Calculations on ordered Ga0.5Al0.5As (space group P3m1) with r2SCAN meta-GGA yield a harmonic mean of the directional hole effective masses of 0.227 mₑ.
Calculations on zinc-blende aluminum phosphide (space group F-43m) (uniaxially strained by +3.6% along [110]) with DFT (PBE) yield a harmonic mean of the directional hole effective masses of 0.342 mₑ, a strain-induced change in total energy of 9.908 meV/atom and a stress along the uniaxial loading direction (positive for tension) of 4.178 GPa.